DFT results

Q: What does r2SCAN+rVV10 give for Mo1 S2 Se2 W1(10-2) in No. 6 (remark: may be polar)?
A: The surface energy is 1.0 J/m2.

Q: What does r2SCAN+rVV10 give for Be1 S3 Si1 in No. 136 (temperature: 300)?
A: The lattice thermal conductivity along c at 300 K by the Boltzmann equation in r2SCAN is 21.20 W/(m K).

Task: estimate the r²SCAN result for F2 Gd2 O4 Te1 Y2 in No. 139.
Answer: shear modulus 51 GPa and Young's modulus 131 GPa

Q: What does PBE0 give for Hf1 O2 in No. 87?
A: The static dielectric constant is 10.
Measurements on Hf1 O2 (phase not stated) find a static permittivity of 25 (bulk value).